Task: estimate the revTPSS result for a two-dimensional crystal of Si$_{2}$GeP$_{3}$.
Answer: energy of mixing from GeP and SiP as such sheets 4.680 meV/atom

Task: estimate the DFT (PBE) result for a two-dimensional crystal of SiGe$_{5}$P$_{6}$.
Answer: energy of mixing from GeP and SiP as such sheets 2.030 meV/atom